[DFT-r2SCAN] TaIr (I4₁/amd), Nb on the Ta site (Nb_{Ta}), 1 in 18: energy of substitution = 0.14 eV
[MS1] 2H-MoTe₂, Ca on the Mo site (Ca_{Mo}), 1 in 8 (remark: doubtful: it includes the strain energy of another functional's geometry): energy of substitution = 1.40 eV
[DFT-PBEsol] Li₂TiTeO₆ (R3), Zr on the Ti site (Zr_{Ti}), 1 in 4: energy of substitution = -0.87 eV
[r2SCAN+SOC] Ba₃MgY₃Se₈ (R3̄m), Br on the Se site (Br_{Se}) (6-fold site), 1 in 16 (remark: doubtful: it includes the strain energy of another functional's geometry): energy of substitution = 1.32 eV
[DFT-r2SCAN] Cs₂AgBiBr₆ (I4/mmm), I on the Br site (I_{Br}), 1 in 18: energy of substitution = 0.52 eV
[DFT-PBEsol] Mg₅Ag₄Cu (P4/mmm), Ni on the Ag site (Ni_{Ag}) (8-fold site), 1 in 16 (remark: doubtful): energy of substitution = 0.47 eV
[r2SCAN+D3(BJ)] Hf₃Sn₂S₃Se₇ (P3m1), Sb on the S site (Sb_{S}) (site 2 of 3), 1 in 9: energy of substitution = 3.58 eV
[DFT-r2SCAN] Ta₄W₃ (R3̄m), Hf on the Ta site (Hf_{Ta}) (next to 4 Ta and 4 W), 1 in 16: energy of substitution = 0.63 eV
[DFT-r2SCAN] Mg₂ZnWO₆ (R3), Ca on the Mg site (Ca_{Mg}) (site 2 of 2), 1 in 8 (remark: doubtful): energy of substitution = -0.41 eV
[PET-OMat-S (machine-learned potential)] Pt₅Al₃ (Pbam), Au on the Pt site (Au_{Pt}) (next to 5 Al and 7 Pt), 1 in 20: energy of substitution = 0.94 eV
[BLYP] Ni2Si3 (P63/mmc), Co substituting for Ni, 1 in 12 (remark: doubtful: it includes the strain energy of another functional's geometry): energy of substitution = -0.11 eV
[DFT-PBEsol] TaRh (P4/nmm), Sn on the Ta site (Sn_{Ta}), 1 in 16: energy of substitution = 0.79 eV
[DFT-PBEsol] Rh₃Ni₂CuAl₆ (C2/m), Pd on the Rh site (Pd_{Rh}) (site 1 of 2), 1 in 9: energy of substitution = 0.37 eV
[r2SCAN+SOC] rock-salt ZnO, Ru on the Zn site (Ru_{Zn}), 1 in 27: energy of substitution = 3.02 eV
[DFT-r2SCAN] SnS2 (I41/amd), Si substituting for Sn, 1 in 8: energy of substitution = -0.02 eV
[SG4] TiMoSSe₃ (P6̄m2), Sb on the Ti site (Sb_{Ti}), 1 in 6 (remark: doubtful: it includes the strain energy of another functional's geometry): energy of substitution = 3.89 eV
[DFT-r2SCAN] Ti₂Ru₄PtAl₃ (Cm), Ga on the Al site (Ga_{Al}) (next to 3 Al, 8 Ru and 3 Ti), 1 in 9: energy of substitution = 0.70 eV
[DFT-PBEsol] Cu₂ZnSnSe₃Te (Cm), Mg on the Zn site (Mg_{Zn}), 1 in 4: energy of substitution = -0.92 eV
[PET-MAD-S 1.6 (machine-learned potential)] D022 TiAl₃, Pt on the Al site (Pt_{Al}) (site 2 of 2), 1 in 27: energy of substitution = -1.17 eV
[MS-PBEl] Ti₂RhSi₂ (P4/mbm), As on the Si site (As_{Si}), 1 in 12 (remark: doubtful: it includes the strain energy of another functional's geometry): energy of substitution = 0.22 eV
[DFT (LDA)] YSc₅AlN₇ (Cm), C on the N site (C_{N}) (site 2 of 7), 1 in 14 (remark: doubtful: it includes the strain energy of another functional's geometry): energy of substitution = 4.98 eV
[PET-MAD-S 1.6 (machine-learned potential)] HfGe₂SiO₈ (C2/m), Sb on the Ge site (Sb_{Ge}), 1 in 4: energy of substitution = 2.21 eV
[SevenNet-0 (machine-learned potential)] Nb₃B₂ (P4/mbm), Cd on the Nb site (Cd_{Nb}) (12-fold site), 1 in 18: energy of substitution = 1.62 eV
[DFT-r2SCAN] B2 NiAl (Pm3̄m), Ag on the Al site (Ag_{Al}), 1 in 16: energy of substitution = 1.98 eV
[DFT (LDA)] In₅Te₂Se₂S (R3m), I on the S site (I_{S}), 1 in 4 (remark: doubtful: it includes the strain energy of another functional's geometry): energy of substitution = 0.41 eV
[DFT-HSE06] Ni3AgCu2Sn2 (P-4m2), Pt substituting for Ag, 1 in 4 (remark: doubtful: it relaxed to a cell whose proportions differ from the given one's by over 8%): energy of substitution = -1.34 eV
[DFT-HSE06] B2 PdCu, Mg on the Cu site (Mg_{Cu}), 1 in 16: energy of substitution = -1.87 eV
[rMS-RPBEl] Hg₅SSeTe₃ (Cm), Bi on the Te site (Bi_{Te}) (site 3 of 3), 1 in 9 (remark: doubtful: it includes the strain energy of another functional's geometry): energy of substitution = 1.10 eV
[SevenNet-l3i5 (machine-learned potential)] IrPt₃ (Pm3̄m), Ni on the Ir site (Ni_{Ir}), 1 in 8: energy of substitution = -0.67 eV
[PET-OMat-S (machine-learned potential)] CuSbF₆ (Fm3̄m), Ti on the Sb site (Ti_{Sb}), 1 in 4: energy of substitution = -5.09 eV
[optB88-vdW] YB4 (P4/mbm), Zr substituting for Y, 1 in 8 (remark: doubtful: it includes the strain energy of another functional's geometry): energy of substitution = 1.04 eV
[DFT-r2SCAN] InGaAlP₃ (Pm), Sb on the Ga site (Sb_{Ga}) (site 1 of 2), 1 in 4 (remark: doubtful): energy of substitution = 2.82 eV